Task: estimate the HISS result for interstitial O in amorphous In-Zn oxide (In:Zn = 1:2) (at a site where it rests at charge 0 as a peroxide ion, with O bonded to Zn at 2.04 Å, Zn at 2.05 Å, Zn at 2.11 Å, and O bonded to Zn at 2.01 Å, Zn at 2.02 Å, Fermi level at the conduction band minimum, against ½O2) (remark: a learned potential made the glass; not checked against measurements, and a related check on crystals missed; one site in one model).
Answer: formation energy at charge 0 0.08 eV and formation energy at charge -2 -1.03 eV

Q: What does scalar-relativistic r2SCAN give for the H–Cu pair (neutral atoms, isolated) (lowest-lying state found, unrestricted orbitals)?
A: The N↑ − N↓ at 0.6 Å separation is 0.00, the N↑ − N↓ at 0.7 Å separation is 0.00, the N↑ − N↓ at 0.8 Å separation is 0.00, the N↑ − N↓ at 0.9 Å separation is 0.00, the N↑ − N↓ at 1 Å separation is 0.00 and the N↑ − N↓ at 1.1 Å separation is 0.00.

Task: estimate the hybrid DFT (HSE06) result for substitutional Al on the Ti site next to substitutional N on the O site in anatase TiO2 (I41/amd) (minimum-energy configuration at every charge state) (remark: not checked against measurements).
Answer: (4+/+) transition level above the valence band 2.28 eV, dε(+4/+1)/dP, referenced to the VBM -18 meV/GPa and linear pressure coefficient of E_CBM − ε(+4/+1) 17 meV/GPa

Q: What does LAK on r2SCAN geometries give for a Ga atom (bonded to 4 O; 3.87 Å from the defect) at an O vacancy (charge 0; the missing O was bonded to 1 Ga and 2 Zn; nearest metals Ga at 1.5 Å, Zn at 1.7 Å, Zn at 2.8 Å, In at 3.1 Å and Ga at 3.6 Å) in low-density non-crystalline InGaZnO4 (mass density 4.75 g/cm³) (remark: such values missed their lab check; a learned potential made the glass)?
A: The ⁷¹Ga NMR quadrupolar coupling parameter C_Q is -9.2 MHz.

Task: estimate the RPBE at r2SCAN's lattice result for Be on Ga's site next to Cl on O's site in beta-Ga2O3 (C2/m) (charge 0, at a 4-fold site of Ga and a 3-fold site of O, Cs symmetry, local vibrational mode: the 2nd highest of 2) (remark: its lab check passed, but had no case like this; may lie within the host's longitudinal optical band).
Answer: harmonic vibrational wavenumber 833 cm-1

Q: What does DD-PBE0 give for oxygen interstitial (O_i) in amorphous In-Zn oxide with In:Zn = 5:1 (at a site where it relaxes in charge state 0 to a peroxide ion, with O–In bonds of 2.16 and 2.24 Å on one O and 2.16 and 2.28 Å on the other) (remark: a learned potential made the glass; not checked against measurements, and a related check on crystals missed; a single hole may be bound too weakly; one site in one model; includes a lasting rearrangement of the glass)?
A: The (0/−) acceptor level below the conduction band is 0.17 eV, the (−/2−) double acceptor level below the conduction band is 1.07 eV, the (0/−) acceptor level above the valence band is 2.21 eV and the (−/2−) double acceptor level above the valence band is 1.32 eV.

Q: What does r2SCAN on r2SCAN+rVV10 geometries give for a Hf atom (in H5HfO3Si; bonded to 3 O, and to 2 O of the surface) of the adsorbed product of the step Hf-O-H* + SiH3(NiPr2) → Hf-O-SiH3* + HNiPr2 (earlier: HfCl4 binds at O-H and loses Cl as HCl, then H2O replaces the grafted group's Cl with OH, releasing HCl (three times)) on α-cristobalite SiO2(101) with 4.9 single silanols per nm² (coverage 0.61 per nm²) (remark: the product may have lower forms)?
A: The net Bader charge of the hafnium atom in the ground state is 2.63 e, the Hf Bader charge (core-hole state, incl. hole charge) is 2.80 e and the adsorbate Bader electron gain in the core-hole state (overstates charge transfer) is 0.30.

Q: What does PBEsol ΔSCF on r2SCAN geometries give for a vacancy of Zr in HfZrO4 (Pc) (polar orthorhombic phase, Hf and Zr in alternate (001) planes, charge -2, atom: O with 1 O at 1.49 Å, 1 Zr at 2.13 Å and 2 Hf at 2.22 to 2.80 Å, 2.1 Å from the defect) (remark: such values missed their lab check)?
A: The O 1s core-level shift relative to the same site in the perfect crystal is 1.83 eV and the O 1s XPS chemical shift vs. the mean of all oxygen sites in the defect-free crystal is 1.61 eV.